Q: What does TASK give for oxygen vacancy near the a-SiO2/a-InGaZnO4 interface (model 2) (depth in a-InGaZnO4 = 3.2 Å, relative to interface 1) (remark: one site in one model; the glass itself may hold the carrier; the defect moves or rebonds away from this site; a lower state of another sort isn't counted; an unsure charge correction; a lower structure may be missing; the same calculation in HSE06 missed its lab check)?
A: The (+2/0) charge transition level above the a-InGaZnO4 VBM is 2.14 eV.

Q: What does r²SCAN give for interstitial oxygen near the interface between amorphous Al2O3 and the underlying amorphous InGaZnO4 (z = 0.9 Å into a-Al2O3 (z = 0 at interface 2), nearest bonded atoms 2 O at q = +2 and 3 Al at q = -2) (remark: one site in one model; a metastable level in HSE06; not converged with the cell's size; the same calculation in HSE06 missed its lab check)?
A: The (0/-1) charge transition level above the a-InGaZnO4 VBM is 1.42 eV.

Q: What does HISS give for interstitial O near the interface of amorphous HfO2 on amorphous InGaZnO4 (1.6 Å into the amorphous InGaZnO4 from interface 1, bonded to 1 In + 1 O + 1 Zn at charge 0, bonded to 1 Hf + 1 In + 1 Zn at charge -2) (remark: one site in one model; a metastable level in HSE06; includes a wider rearrangement of the stack; not converged with the cell's size; the same calculation in HSE06 missed its lab check)?
A: The (-1/-2) charge transition level above the a-InGaZnO4 VBM is 1.76 eV.